Computed values

When cubic K₂CsAs [Fm3̄m] is calculated with r²SCAN, the volume is 35.4 Å³/atom.

When rhombohedral Be₄CuN₃ [R3̄m] is calculated with r²SCAN, the formation energy is -0.92 eV/atom.

When MgWN2 [P63/mmc] is calculated with AFQMC on cohesion (against r2SCAN), the correction by AFQMC to the cohesive energy is 0.20 eV per atom.

We ran r2SCAN+rVV10 on rhombohedral Ge₃Sb₄ [R3̄m] and found that its formation energy is 0.04 eV/atom.

We ran r²SCAN on orthorhombic HgTiNa [Cmcm] and found that its formation energy is -0.01 eV/atom.

We ran r2SCAN+rVV10 on VPt2Sb3 [Cm] and found that its volume is 21.0 Å³/atom.

We ran r2SCAN+rVV10 on tetragonal Mg₂Si₃Te₄S₄ [I4̄2m] and found that its formation energy is -0.63 eV/atom.

Experimentally, FeTe (P4/nmm) has a density of 6.8 g/cm³ and a cohesive energy of 650 kJ/mol (heats of formation). We ran r²SCAN on monoclinic FeTe [P2/c] and found that its density is 5.64 g/cm³, its cohesive energy is 3.57 eV/atom and its states at Fermi level is 0.112 per eV per atom.

When Ca3Fe2B4C4AsP [Aea2] is calculated with r²SCAN, the volume is 12.8 Å³/atom.

When the (101̄2) facet of hexagonal Ir₂FeB [P6₃/mmc] is calculated with r²SCAN, the work function is 5.07 eV.

We ran r2SCAN+rVV10 on rhombohedral V₃CrCu₂S₈ [R3̄m] and found that its volume is 16.9 Å³/atom.

When Cs3(AsF6)F [P4/mbm] is calculated with HSE, the calculated least direct gap is 1.91 eV.